{"compound": "pristine Ru(0001)", "system": "gain peak (mostly the scissor of NH2 bonded to two Ru) in the infrared difference spectrum (after less before, reacting groups only, field normal to the surface, 20 cm-1 line width) of the step NH3 → NH2* + H* (NH3 dissociates at a bond to H), supercell cross-section 1.0 nm²", "method": "r2SCAN+rVV10", "remark": "not checked against measurements; the product may have lower forms", "height-matched single-line IR intensity gained per simulation cell [km/mol]": 30}
{"compound": "HfO2 (amorphous, 6.7 surface OH per nm²)", "system": "O atom (bonded to 2 H, and to Hf of the surface; donating an H bond to O) of intact adsorbed H2O, at a coverage of 0.84/nm²", "method": "r2SCAN on r2SCAN+rVV10 geometries", "remark": "one small patch, and a learned potential made the glass", "ground-state Bader charge of O [e]": -1.30, "Bader charge on O in the core-hole state, including the charge of the hole [e]": -0.82, "gain in QTAIM electron population of the adsorbate due to the core hole (exaggerates the charge transfer)": 0.22}